## reaction of [Ti(OH)$_{4}$(H$_{2}$O)$_{2}$] with HNO$_{2}$ in water to give [Ti(NO$_{2}$)(OH)$_{3}$(H$_{2}$O)] and 2 H$_{2}$O, ligand, in any protonation state: nitrite
LC-ωPBE-D3(BJ)/SMD//B3LYP-D4 with no outer waters results
remark: not checked against measurements, and ωB97M-V/SMD's mean absolute error on binding constants is 8.1 log units
log10 of the equilibrium constant at 25 °C: 7.2

## Si at the Σ9 (221)[1-10] symmetric tilt grain boundary in fcc Rh, substituting for Rh 2.4 Å from the boundary plane, one solute atom per 0.87 nm²
r2SCAN results
remark: this method missed its lab check
segregation energy from a substitutional site in bulk Rh (negative if bound): -0.01 eV

## reaction Si(NH$_{2}$)$_{2}$(SiH$_{3}$)(NHSiH$_{3}$) + H$_{3}$PO$_{4}$ → SiH$_{3}$(NH$_{2}$) + Si(NH$_{2}$)$_{2}$(SiH$_{3}$)(OP(O)(OH)$_{2}$) in water, purely implicit solvation in pure water, undissociated molecules at 1 M
DLPNO-CCSD(T)/CBS//B3LYP-D4 plus ωB97M-V/SMD solvation results
remark: checked against only a few measurements
Gibbs energy of reaction at 25 °C: -59.8 kJ/mol

## isolated slab with 5 metal-atom layers built from bulk P42/nmc ZrO$_{2}$ in the (110) orientation, indices in the a, b, c = 3.6, 3.6, 5.2 Å setting, adsorbate-free, no symmetry breaking allowed
one-shot HSE06 on r2SCAN+rVV10 orbitals and geometries results
remark: this method missed its lab check; keeps its phase only while its symmetry is held; the k-mesh can miss a band edge
ionisation energy (from the bulk band edge, mean of both faces): 8.81 eV

## Al$_{2}$O$_{3}$/In$_{0.5}$Ga$_{0.5}$As(001) stack (cation-terminated substrate), As vacancy (charge +1; 4.8 Å into the In0.5Ga0.5As from the interface; nearest its centre are In at 2.1 Å, In at 2.2 Å and Ga at 3.0 Å) in a stack
PBEsol on HSE06 geometries results
remark: atoms' shifts narrowly missed their lab check; one small model of the interface; the alloy is an ordered stand-in
initial-state As 3d binding-energy shift caused by the defect (mean over 2 atoms 4.0 Å from the defect's centre, the lower in value of 2 sorts there): 0.34 eV
initial-state As 3d binding-energy shift caused by the defect (one atom 4.0 Å from the defect's centre, the higher in value of 2 sorts there): 0.40 eV
initial-state As 3d binding-energy shift caused by the defect (one atom 4.1 Å from the defect's centre, the lower in value of 2 sorts there): 0.17 eV
initial-state As 3d binding-energy shift caused by the defect (one atom 4.1 Å from the defect's centre, the higher in value of 2 sorts there): 0.26 eV
initial-state Ga 2p binding-energy shift caused by the defect (one atom 4.2 Å from the defect's centre): 0.19 eV
initial-state As 3d binding-energy shift caused by the defect (mean over 2 atoms 4.3 Å from the defect's centre): 0.23 eV

## amorphous Si2N2O, reaction Si-O + H2 → Si-H + H-O of one molecule with one Si-O bond, at one 1.64 Å bond picked for a low transition state, with the attacked Si bonded to 1 O and 3 N, and the leaving O to 2 Si at an angle of 115° to the bond
PBE0-D3(BJ) on r2SCAN+rVV10 geometries results
remark: not checked against measurements; a learned potential made the glass
energy of the molecule beside the bond before it reacts (relative to the free gas and the empty glass): -0.04 eV

## an isolated pair of neutral Fe and Ba atoms, lowest electronic state found, head-on collision, by centre-of-mass energy
scalar-relativistic PBE0 results
remark: not checked against measurements
distance of closest approach (at 1 eV): 1.967 Å
distance of closest approach (at 3 eV): 1.773 Å
distance of closest approach (at 10 eV): 1.558 Å
distance of closest approach (at 30 eV): 1.330 Å
distance of closest approach (at 100 eV): 1.077 Å
distance of closest approach (at 300 eV): 0.857 Å

## N loss from Ta(CH$_{3}$O)$_{3}$N* to give Ta(CH$_{3}$O)$_{3}$* and N* on N-terminated ε-TaN(10$\bar{1}$1)
r2SCAN+rVV10//rev-vdW-DF2 results
remark: the same calculation in rev-vdW-DF2 missed its lab check; the saddle is mainly another motion than the bond's breaking
activation barrier from the adsorbed reactant: 2.05 eV

## amorphous In-Ga mixed oxide with a molar In-to-Ga ratio of 3:1, O atom (bonded to 4 In; 3.60 Å from the defect) at interstitial H (charge +1; as a hydroxyl; nearest metals Ga at 2.5 Å, In at 2.7 Å, Ga at 2.9 Å, Ga at 3.2 Å and In at 3.2 Å)
r2SCAN results
remark: such values missed their lab check; a learned potential made the glass
quadrupole coupling C_Q of ¹⁷O: 2.84 MHz
field-gradient asymmetry η: 0.32

## single gas-phase pair of neutral N and Tl atoms, spin-polarized (unrestricted), lowest state found
scalar-relativistic r2SCAN results
expectation value of S² (0.5 Å apart): 0.00
expectation value of S² (0.6 Å apart): 0.00
expectation value of S² (0.7 Å apart): 0.00
expectation value of S² (0.8 Å apart): 0.00
expectation value of S² (0.9 Å apart): 0.00
expectation value of S² (1 Å apart): 0.00

## 4H-silicon carbide, Cl-for-C substitution, 4H polytype, charge +2, spin 1/2, on the hexagonal site of C, about Cs symmetry, nucleus: Si with 4 C at 1.89 to 1.91 Å and 1 Si at 2.63 Å, 2.63 Å from the atom with the most spin
PBEsol on HSE06 geometries results
remark: rough, as it's sensitive to the k-mesh; the isotropic part lacks core polarization
isotropic ²⁹Si hyperfine coupling a: -1.99 MHz
axial ²⁹Si hyperfine coupling b (A∥ = a + 2b): -1.33 MHz

## clean Co(0001), tricarbonyl(trimethylenemethane)ruthenium adsorbed on a full inhibitor layer of 3-hexyne (bound by hexyne → C6H9* + ½ H2; 3.4 per nm²), simulation cell cross-section 1.47 nm²
transition-state theory on optB88-vdW//r2SCAN+rVV10 results
remark: not checked against measurements; with estimated vibrations
log10 of the rate constant of molecular desorption in s⁻¹ (150 °C): 11.5
log10 of the rate constant of molecular desorption in s⁻¹ (250 °C): 12.6